{"formula": "orthorhombic SnHfTi2", "sg": "Cmcm", "xc": "PET-OMat-S (machine-learned potential)", "formation energy [eV per atom]": -0.30}
{"formula": "tetragonal TiMgK2Te4", "sg": "I-42m", "xc": "vdW-DF2", "formation energy [eV per atom]": -0.99}
{"formula": "triclinic AlGaMgSeS2Te", "sg": "P1", "xc": "GGA-PBEsol", "formation energy [eV per atom]": -0.85}
{"formula": "rhombohedral ordered Ge0.375Sn0.625", "sg": "R3m", "xc": "HSE", "formation energy [eV per atom]": 0.09}